DFT results

PBE run on NbCo2Al in P4/mmm, No. 123 finished: bulk elastic modulus = 194 GPa
PET-OMAD-S (machine-learned potential) run on NaLiSc2Se4 in P4/mmm finished: bulk elastic modulus = 61 GPa
PET-MAD-S 1.6 (machine-learned potential) run on In2GaAs3 in Imm2, No. 44 finished: bulk elastic modulus = 57 GPa
PET-MAD-S 1.6+D3(BJ) (machine-learned potential) run on Ga6P4SbAs in Pm, No. 6 finished: bulk elastic modulus = 72 GPa
LDA run on Ga2PAs in R3m, No. 160 finished: bulk elastic modulus = 82 GPa
EAM (force field) run on Pd2Pt3 in R-3m finished: bulk elastic modulus = 270 GPa
MACE-MPA-0 (machine-learned potential) run on Pb2CuIn in P4/mmm, No. 123, same cell size and shape as Pt2CuIn finished: bulk elastic modulus = 343 GPa
PET-OMat-S (machine-learned potential) run on Mn3SeO6 in R3, No. 146 finished: bulk elastic modulus = 92 GPa
PET-MAD-S 1.6 (machine-learned potential) run on ZrSi2C3 in P63mc, No. 186 finished: bulk elastic modulus = 173 GPa
MACE-MPA-0 (machine-learned potential) run on chalcopyrite MgSnAs2 in I-42d finished: bulk elastic modulus = 53 GPa
GFN1-xTB (tight binding) run on Ni4GeSi3 in P21, No. 4 (remark: doubtful: it relaxed to a cell whose proportions differ from the given one's by over 8%) finished: bulk elastic modulus = 89 GPa
SevenNet-0 (machine-learned potential) run on MnAgAl4 in I4/mmm finished: bulk elastic modulus = 119 GPa
EAM (force field) run on FePt4Ni3 in P4mm, No. 99 finished: bulk elastic modulus = 215 GPa
SevenNet-l3i5 (machine-learned potential) run on distrontium silicide in Fm-3m, No. 225, same cell size and shape as Ca2Si finished: bulk elastic modulus = 62 GPa
PET-OMat-S (machine-learned potential) run on TaVC2 in P4/mmm, No. 123, same cell size and shape as TaNbC2 finished: bulk elastic modulus = 202 GPa
PET-OMat-S+D3(BJ) (machine-learned potential) run on TaNbSb2 in Cc, No. 9 finished: bulk elastic modulus = 143 GPa